Computed values

Formula & Space group & Functional & Mean density of states in a window of roughly ±0.2 eV centred on E$_F$ [states/eV per atom] & Electron spin polarization in an energy window around E$_F$ [%] & Largest on-site spin moment [μB] & Orbital contribution to the magnetic moment of the most magnetic element [μB] & Voigt–Reuss–Hill shear modulus [GPa] & VRH Young's modulus [GPa] \\
\hline
Co$_4$Pt$_5$Cd & P4/mmm & GGA-PBEsol & 1.036 & -60.58 & 1.874 & 0.084 & 98.23 & 257.8 \\